Simulation summary

* Mo₈Nb₂Ta (C2/m): DFT (r2SCAN) atomic volume 16 A^3/atom
* NiPd₂Fe₈Mn (Pmm2), +2.4% uniaxial strain along [001]: BEEF-vdW (remark: doubtful) mean density of states in a window of roughly ±0.4 eV centred on E_F 1.041 states/eV per atom, spin polarization near the Fermi level -33.94 %, maximum local spin moment 2.828 Bohr magnetons
* ordered Cd₀.₅Zn₀.₅SnO₂ (Cmmm): DFT (r2SCAN) density 6.860 g cm⁻³, average nearest-neighbor distance ⟨d_NN⟩ 2.185 Å, length of lattice vector a 7.047 Å, unit-cell parameter b 9.575 Å, c 3.438 Å, average of the 6 shortest interatomic distances from the Sn site 2.474 Å
* AgPt₄Eu (F-43m): DFT (PBEsol) (remark: not the ground state) atomic volume 18 A^3/atom
* MoWNbSe₆ (Cm), -2% biaxial strain in the (010) plane: r2SCAN+D3(BJ) calculated E_gap 0.0 eV
* In₂CaTe₄ (I422), -4.5% biaxial strain in the (001) plane, other dimensions held: hybrid DFT (HSE06) calculated E_gap 1.2 eV
* RuCsO₃ (P2₁/c): DFT (PBEsol) (remark: not the ground state) atomic volume 20 A^3/atom
* B₂Al₃N₄P (I-4m2): PET-OMAD-S (machine-learned potential) atomic volume 10 A^3/atom